Simulation summary

HSE06 hybrid DFT predicts that Nd3CuSnSe7 (P63, No. 173) (remark: 4f levels left out) has a computed VBM–CBM gap of 2.15 eV.
HSE06 hybrid DFT gives AgNi2IO6 (R3, No. 146) a computed VBM–CBM gap of 1.94 eV.
HSE06 hybrid DFT predicts that V4CTe5 (C2/m) has a computed VBM–CBM gap of 0.00 eV.
HSE06 hybrid DFT gives Pd(SeO3)2 (P21/c) a computed VBM–CBM gap of 2.83 eV.
HSE06 hybrid DFT gives Nd3Te4 (I-43d, No. 220) (remark: 4f levels left out) a computed VBM–CBM gap of 0.00 eV.
HSE06 hybrid DFT gives C18H32N4O4 (P-1, No. 2) a computed VBM–CBM gap of 5.98 eV.
HSE06 hybrid DFT predicts that La2AgPtO6 (C2/m, No. 12) has a computed VBM–CBM gap of 1.37 eV.
HSE06 hybrid DFT predicts that LiCe2ScS5 (Cmc21, No. 36) has a computed VBM–CBM gap of 1.58 eV.